| compound | case | theory | remark | result |
|---|---|---|---|---|
| bare ruthenium(0001) | reaction NiCp2 → Ni(C5H5)* + C5H5* (NiCp2 = bis(cyclopentadienyl)nickel) at a full inhibitor layer of (dimethylamino)trimethylsilane (bound by SiMe3(NMe2) → SiC5H14N* + ½ H2; 1.9 per nm²), lateral cell area: 1.57 nm² | optB88-vdW//r²SCAN+rVV10 | not checked against measurements; from a constrained structure, not a true saddle; the inhibitors move aside, over an unknown barrier; the top may be a constrained point on the way into the layer | transition-state energy (relative to the separated reactants) 0.11 eV; shift of the transition-state energy by the inhibitor (inhibited less uninhibited surface, each at its best site) 3.41 eV |
| a-HfO2 with 6.7 F/nm² | reaction [C6H6N]H* + Ru(EtCp)2 → [C6H6N]Ru(EtCp)* + EtCpH (Ru(EtCp)2 = bis(ethylcyclopentadienyl)ruthenium) at a full inhibitor layer of aniline (bound by aniline → aniline*; 3.3 per nm²), less one molecule per cell,, lateral cell area: 1.19 nm² | r²SCAN+rVV10 | not checked against measurements; an unconfirmed saddle; one patch of a glass that a learned potential made; other bonds change too; the slab has a lower form | transition-state energy (relative to the separated reactants) 2.07 eV; activation barrier (from the adsorbed state) 3.17 eV |
| bare tungsten(110) | reaction HfCp(NMe2)3 → Hf(C5H5)(NMe2)2* + NMe2* (HfCp(NMe2)3 = (cyclopentadienyl)tris(dimethylamido)hafnium) at a full inhibitor layer of butyltrihydroxysilane (bound by Si(nBu)(OH)3 → SiC4H11O3* + ½ H2; 5.4 per nm²), less one molecule per cell,, lateral cell area: 1.48 nm² | rev-vdW-DF2//r²SCAN+rVV10 | not checked against measurements; from a constrained structure, not a true saddle; the reference layer relaxed to a lower form | transition-state energy (relative to the separated reactants) 8.43 eV; activation barrier (from the adsorbed state) 9.10 eV; shift of the transition-state energy by the inhibitor (inhibited less uninhibited surface, each at its best site) 10.81 eV |
| bare copper(111) | reaction Ru(tmm)(CO)3 → Ru(tmm)(CO)2* + CO* (Ru(tmm)(CO)3 = tricarbonyl(trimethylenemethane)ruthenium) at a full inhibitor layer of octylphosphonic acid (bound by OctPO3H2 → PC8H18O3* + ½ H2; 5.4 per nm²), lateral cell area: 1.48 nm² | r²SCAN+rVV10 | not checked against measurements; a surface atom is drawn up, over an unknown barrier; from a constrained structure, not a true saddle; the inhibitors move aside, over an unknown barrier | transition-state energy (relative to the separated reactants) 6.24 eV; activation barrier (from the adsorbed state) 6.57 eV; shift of the transition-state energy by the inhibitor (inhibited less uninhibited surface, each at its best site) 6.86 eV |
| clean TiN(100) surface | reaction [C4H9S]* + LaCp3 → C5H5* + [C4H9S]La(C5H5)2 (LaCp3 = tris(cyclopentadienyl)lanthanum) at a full inhibitor layer of butanethiol (bound by BuSH → C4H9S* + ½ H2; 5.6 per nm²), lateral cell area: 1.78 nm² | optB88-vdW//r²SCAN+rVV10 | not checked against measurements; an inhibitor lifts off the surface, over an unknown barrier; from a constrained structure, not a true saddle; the reference layer relaxed to a lower form | transition-state energy (relative to the separated reactants) 3.92 eV; activation barrier (from the adsorbed state) 4.82 eV |
| amorphous SiO2 with 4.1 OH/nm² | reaction Mo(MeCp)(CO)2(NO) → Mo(MeCp)(CO)(NO)* + CO (Mo(MeCp)(CO)2(NO) = dicarbonyl(methylcyclopentadienyl)(nitrosyl)molybdenum) at a full inhibitor layer of bis(dimethylamino)dimethylsilane (bound by SiMe2(NMe2)2 + H* → SiC4H12N* + C2H7N; 2.1 per nm²), less one molecule per cell,, lateral cell area: 1.45 nm² | optB88-vdW//r²SCAN+rVV10 | not checked against measurements; one patch of a glass that a learned potential made; the reference layer relaxed to a lower form; the slab has a lower form | transition-state energy (relative to the separated reactants) 1.05 eV; activation barrier (from the adsorbed state) 2.07 eV; shift of the transition-state energy by the inhibitor (inhibited less uninhibited surface, each at its best site) 0.37 eV; reaction energy (from the separated reactants to the adsorbed products) 1.01 eV; reaction energy (from the separated reactants to the separated products) 1.05 eV |